Computed values

r2SCAN with a full core hole predicts that an O atom (neighbours Zn at 1.88 Å (which has 2 O), Zn at 1.89 Å (4 O), In at 2.14 Å (5 O); 3.3 Å from the defect) at an O vacancy (charge 0; the missing O was bonded to 2 In, 1 Ga and 1 Zn; nearest metals Zn at 1.5 Å, Ga at 1.6 Å, In at 2.3 Å, In at 2.6 Å and Zn at 3.8 Å) in a-InGaZnO₄ at a low density of 5.53 g/cm³ (broadened by 1 eV, energy scale aligned to the experimental peak of ZnO) (remark: not checked against measurements; a learned potential made the glass) has a X-ray absorption cross-section σ at O K-edge peak 1 of 3 of 1.02 Mb, a σ_abs at O K-edge peak 2 of 3 of 0.63 Mb and an O K-edge XANES peak cross-section (peak 3 of 3) of 0.52 Mb.